First-principles data

Within rev-vdW-DF2, N₂H₄(ads) → NH₂NH(ads) + H(ads) on Mo(321) at a Br precoverage of 6.3 nm⁻² (1.11 nm² cell) (remark: not checked against measurements) is found to have an energy of reaction with all species adsorbed separately of -0.86 eV.
adsorbed CH₃CH₂OH → adsorbed CH₂CH₂OH + adsorbed H on Ir(111) bearing 2.5 Me-amd ligands per nm² (1.61 nm² cell, Me-amd: N,N'-dimethylacetamidinate) was studied in harmonic transition-state theory on RPBE//rev-vdW-DF2 (remark: any barrier to entering the layer is left out), where its log10 γ (reaction probability per gas-phase collision with the surface, no blocking by the layer, 300 °C) equals -17.2.
Ruthenium as a solute on the (110) face of W [Im3̄m] (unreconstructed, with the step along [1-11], on the vicinal (5 4 -1) surface with terraces 11.6 Å wide, one Ru per 8.2 Å of step, with Ru in place of a top-layer W atom in the terrace's middle) was studied in RPBE on rescaled PBEsol geometries, where its Ru magnetic moment equals 0.0 Bohr magnetons.
A C substitutional on O (C_O) in beta-Ga₂O₃ (on the 4i site with 3 Ga neighbours at a mean 1.87 Å) was studied in HSE06 (remark: a further charge may be stable), where its maximum stable charge state equals 6 e.